DFT results

We ran r2SCAN on Si3N4 (space group P63/m) (β-Si3N4-type structure, in shear on (11-20) along [0001], other stresses relaxed) and found that its separation of the silicon–nitrogen neighbours most extended by the load when sheared to 0% strain is 1.729 Å, its separation of the silicon–nitrogen neighbours most extended by the load when sheared to 1.4% strain is 1.729 Å, its separation of the silicon–nitrogen neighbours most extended by the load when sheared to 3.5% strain is 1.730 Å, its separation of the silicon–nitrogen neighbours most extended by the load when sheared to 7% strain is 1.734 Å, its separation of the silicon–nitrogen neighbours most extended by the load when sheared to 10.5% strain is 1.740 Å and its separation of the silicon–nitrogen neighbours most extended by the load when sheared to 14% strain is 1.750 Å.